Computed values

We ran RPBE-D3//r2SCAN+rVV10 on O3 adsorbed at the bare (001) facet of anatase-phase TiO2 (coverage 0.78 per nm², reacted: split into O2 (on O and Ti) and O (on O and Ti), 1 O-O bond opened) (remark: the real surface's reconstruction is left out; the surface is metastable, as it has a lower form; other products may be lower) and found that its reactive adsorption energy relative to the gas-phase molecule (negative = exothermic) is -1.18 eV.
We ran r2SCAN+rVV10 on O2 adsorbed on bare Ni(100) (coverage 1.04 per nm², reacted: split into 2 × O (on Ni), 1 O-O bond opened) (remark: this method missed its lab check; other products may be lower) and found that its reactive adsorption energy relative to the gas-phase molecule (negative = exothermic) is -6.18 eV.
We ran rev-vdW-DF2//r2SCAN+rVV10 on In(CH3)3 adsorbed on the clean GaSb(110) surface (coverage 0.63 per nm², reacted: split into InC2H6 (on Sb) and CH3 (on Ga), 1 In-C bond opened) (remark: the same calculation in r2SCAN+rVV10 missed its lab check) and found that its reactive adsorption energy relative to the gas-phase molecule (negative = exothermic) is -1.38 eV.
We ran RPBE-D3//r2SCAN+rVV10 on SiHMe3 adsorbed on fluorinated bixbyite In2O3(111), with 3.4 bridging F per nm² (coverage 0.56 per nm², reacted: split into SiC3H9 (on O) and H (on O), 1 Si-H bond opened) (remark: not checked against measurements; electrons probably enter the slab's conduction band, so it's sensitive to the cell and method; other products may be lower) and found that its reactive adsorption energy relative to the gas-phase molecule (negative = exothermic) is -1.75 eV.
When tetrakis(dimethylamino)hafnium on a pristine IrO2(110) surface (coverage 0.83 per nm², reacted: split into HfC8H23N4 (on Ir and O) and H (on Ir), 1 C-H bond opened) is calculated with r2SCAN+rVV10 (remark: this method missed its lab check; the thin slab distorts), the reactive adsorption energy relative to the gas-phase molecule (negative = exothermic) is -7.67 eV.
We ran RPBE-D3//r2SCAN+rVV10 on WCl5 adsorbed on bare rutile SnO2(110) (coverage 0.78 per nm², reacted: split into WCl4 (on O and Sn) and Cl (on Sn), 1 W-Cl bond opened) (remark: not checked against measurements; electrons probably enter the slab's conduction band, so it's sensitive to the cell and method; depends on the slab's thickness; other products may be lower) and found that its reactive adsorption energy relative to the gas-phase molecule (negative = exothermic) is -3.00 eV.
When acetic acid adsorbed on α-cristobalite SiO2(101) with 4.9 Si-H per nm² (coverage 0.61 per nm², reacted: C2H5O2 (with H from the surface, on Si)) is calculated with RPBE-D3//r2SCAN+rVV10 (remark: not checked against measurements; other products may be lower), the reactive adsorption energy relative to the gas-phase molecule (negative = exothermic) is -1.12 eV.
When O3 precursor or reactant on an unpassivated monoclinic ZrO2(001) surface (coverage 0.93 per nm², reacted: split into O2 (on Zr) and O (on O and Zr), 1 O-O bond opened) is calculated with ωB97M-V//r2SCAN+rVV10 (remark: the surface is metastable, as it has a lower form; other products may be lower), the reactive adsorption energy relative to the gas-phase molecule (negative = exothermic) is -2.29 eV.
When Cl2 on aminated m-HfO2(001) (3.8 bridging NH2 and 3.8 bridging OH per nm²) (coverage 0.95 per nm², reacted: split into Cl (on Hf) and Cl (on N), 1 Cl-Cl bond opened) is calculated with rev-vdW-DF2//r2SCAN+rVV10 (remark: not checked against measurements; the surface is metastable, as it has a lower form; other products may be lower), the reactive adsorption energy relative to the gas-phase molecule (negative = exothermic) is -1.19 eV.